Calculated properties

1. HBO2 (space group Pca21), (100) surface: DFT-r2SCAN specific surface energy 0.27 J m-2